InBi4Se7 [P-3m1] by PET-MAD-S 1.6 (machine-learned potential) (remark: doubtful: it includes the strain energy of another functional's geometry) → ΔE_f -0.45 eV/atom
Sc6SnGeTe4 [C2/m] by r2SCAN+rVV10 (remark: doubtful: it includes the strain energy of another functional's geometry) → ΔE_f -1.20 eV/atom
Zr4TaGe3 [I4/mcm] by r2SCAN+SOC (remark: doubtful: it includes the strain energy of another functional's geometry) → ΔE_f -0.79 eV/atom
V4Co5Sb5 [I-4] by OFR2 (remark: doubtful: it includes the strain energy of another functional's geometry) → ΔE_f -0.31 eV/atom
C17Fe5NiO16 [P-1] by r2SCAN+rVV10 (remark: doubtful: the cell isn't fully relaxed) → ΔE_f -0.65 eV/atom
Gd3O [P6_322] by hybrid DFT (HSE06) → ΔE_f -1.39 eV/atom
Rh5Fe [P4/mmm] by rMS-RPBEl (remark: doubtful: it includes the strain energy of another functional's geometry) → ΔE_f -0.01 eV/atom
MgHg3SeTe3 [R3m] by DFT-PBEsol → ΔE_f -0.37 eV/atom
scandium diboride [Cmcm] by DFT-PBEsol → ΔE_f -0.36 eV/atom [lab value: ScB2 (P6/mmm): formation enthalpy = -63.3 kcal/mol (298 K)]
V2CrTe6 [C2/m] by SevenNet-l3i5 (machine-learned potential) (remark: doubtful: it includes the strain energy of another functional's geometry) → ΔE_f -0.27 eV/atom
Cd6S3SeTe2 [Cm] by DFT-PBEsol → ΔE_f -0.49 eV/atom
Mo2AsP [Pmm2] by OFR2 → ΔE_f -0.46 eV/atom
NaTaF3 [Imma] by DFT (LDA) (remark: doubtful: it includes the strain energy of another functional's geometry) → ΔE_f -2.21 eV/atom
Ba2AuIn7 [P-4m2] by PET-OMAD-S (machine-learned potential) → ΔE_f -0.42 eV/atom
Zr2Fe8SiGe3 [Amm2], spins ferromagnetic by DFT-PBEsol → ΔE_f -0.43 eV/atom
Ag2ScAlO4 [P2/m] by hybrid DFT (HSE06) → ΔE_f -2.17 eV/atom